{"compound": "monoclinic CeYb3S6", "space_group": "#11", "method": "r2SCAN+rVV10", "net magnetization [T]": 0.10, "degree of spin polarisation at the Fermi energy [%]": -98}
{"compound": "orthorhombic FePd3", "space_group": "#59", "method": "r2SCAN", "net magnetization [T]": 0.86, "degree of spin polarisation at the Fermi energy [%]": -32, "measured": "FePd3 (Cu3Au type, Pm-3m): saturation moment per atom = 1.1 μB (atomically ordered, low temperature)"}